crystal, symmetry, method, D(E) averaged from about 0.4 eV below to about 0.4 eV above EF [states/eV per atom]
Zr2NiCu3Si4, "P-4m2, No. 115", HSE12s, 0.198